First-principles data

Within HSE06 on r²SCAN geometries, ZnO (P63mc) with Ti on 6.25% of the Zn sites (2.6×10²¹ cm⁻³) (periodic array of neutral dopants, at the undoped r2SCAN lattice, site symmetry m, no spin-orbit coupling) (remark: not checked against measurements; another form is close in energy, and other methods may prefer it; unreliable, as the coarse k-mesh may polarize the carriers falsely) is found to have a magnetic moment per dopant of 1.19 μB, a magnetic moment on Ti of 0.89 μB and a magnetic moment on Ti's neighbors of 0.01 μB.
Within HSE06 on r²SCAN+rVV10 geometries, 2H-MoSe2 (P63/mmc) with a substitutional Br_Se density of 6.7×10²⁰ cm⁻³ (2.08% of the Se sublattice) (layered bulk crystal, periodic neutral dopants, pristine r2SCAN+rVV10 cell, no SOC) (remark: not checked against measurements; unreliable, as the coarse k-mesh may polarize the carriers falsely; its carriers are neither clearly free nor bound) is found to have a magnetic moment per dopant of 0.11 μB, a magnetic moment on Br of 0.00 μB and a magnetic moment on Br's neighbors of 0.13 μB.
substitutionally doped 2H-MoTe2 (P63/mmc, Br on Te, site fraction 6.25%, N_Br = 1.6×10²¹ cm⁻³) (3D bulk layered phase, charge-neutral ordered dopants, undoped r2SCAN+rVV10 cell, dopant site with only a mirror plane (m), no spin-orbit) was studied in r²SCAN on r²SCAN+rVV10 geometries (remark: not checked against measurements; another form is close in energy, and other methods may prefer it; its carriers are neither clearly free nor bound), where its magnetic moment per dopant equals 0.99 μB, its magnetic moment on Br equals 0.02 μB and its magnetic moment on Br's neighbors equals 1.25 μB.
Within TASK on r²SCAN geometries, GaSb (F-43m) with Pb replacing 3.12% of the Ga atoms (5.5×10²⁰ cm⁻³) (periodic doping, neutral charge state, lattice vectors held at pristine r2SCAN+rVV10 values, SOC off) (remark: not checked against measurements; its carriers are neither clearly free nor bound) is found to have a magnetic moment per dopant of 0.42 μB, a magnetic moment on Pb of 0.05 μB and a magnetic moment on Pb's neighbors of 0.23 μB.
cubic SrTiO3 (Pm-3m) with Mo at 6.25% of the Ti positions and a dopant density of 1.0 × 10²¹ /cm³ (periodic array of neutral dopants, at the undoped r2SCAN lattice, site symmetry m-3m, no spin-orbit coupling) was studied in r2SCAN (remark: not checked against measurements; another form is close in energy, and other methods may prefer it; its carriers are neither clearly free nor bound), where its magnetic moment per dopant equals 2 μB, its magnetic moment on Mo equals 1.14 μB and its magnetic moment on Mo's neighbors equals 0.01 μB.
Within TASK on r²SCAN geometries, cubic BN (F-43m) with Cd at 1.56% of the B positions and a dopant density of 1.3 × 10²¹ /cm³ (periodic dopants in charge state q = 0, undoped lattice parameters from r2SCAN, w/o SOC) (remark: not checked against measurements) is found to have a magnetic moment per dopant of 1 μB, a magnetic moment on Cd of 0.14 μB and a magnetic moment on Cd's neighbors of 0.47 μB.
Within r2SCAN, ZnTe (F-43m) with In replacing 1.56% of the Zn atoms (2.8×10²⁰ cm⁻³) (periodic doping, neutral charge state, lattice vectors held at pristine r2SCAN+rVV10 values, SOC off) (remark: not checked against measurements; its carriers are neither clearly free nor bound) is found to have a magnetic moment per dopant of 0.91 μB, a magnetic moment on In of 0.25 μB and a magnetic moment on In's neighbors of 0.39 μB.
Within LAK on r²SCAN geometries, AlP (F-43m) with 6.25% of the Al atoms replaced by Ge (1.5×10²¹ cm⁻³) (periodic dopants in charge state q = 0, undoped lattice parameters from r2SCAN, w/o SOC) (remark: not checked against measurements; its carriers are neither clearly free nor bound) is found to have a magnetic moment per dopant of 0.80 μB, a magnetic moment on Ge of 0.15 μB and a magnetic moment on Ge's neighbors of 0.17 μB.
ZnSe (F-43m) with 6.25% of the Se atoms replaced by Sb (1.4×10²¹ cm⁻³) (periodic dopants in charge state q = 0, undoped lattice parameters from r2SCAN, w/o SOC) was studied in LAK on r²SCAN geometries (remark: not checked against measurements; its carriers are neither clearly free nor bound), where its magnetic moment per dopant equals 0.77 μB, its magnetic moment on Sb equals 0.24 μB and its magnetic moment on Sb's neighbors equals 0.07 μB.
crystalline silicon (Fd-3m) with 7.7×10²⁰ cm⁻³ of cadmium impurities occupying 1.56% of the lattice sites (periodic dopants in charge state q = 0, undoped lattice parameters from r2SCAN, w/o SOC) was studied in r2SCAN (remark: not checked against measurements; its carriers are neither clearly free nor bound), where its magnetic moment per dopant equals 1.39 μB, its magnetic moment on Cd equals 0.12 μB and its magnetic moment on Cd's neighbors equals 0.25 μB.
Within LAK on r²SCAN+rVV10 geometries, 2H-MoTe2 (P63/mmc) with a substitutional As_Te density of 2.6×10²⁰ cm⁻³ (1% of the Te sublattice) (layered bulk crystal, periodic neutral dopants, pristine r2SCAN+rVV10 cell, no SOC) (remark: not checked against measurements) is found to have a magnetic moment per dopant of 0.69 μB, a magnetic moment on As of 0.06 μB and a magnetic moment on As's neighbors of 0.23 μB.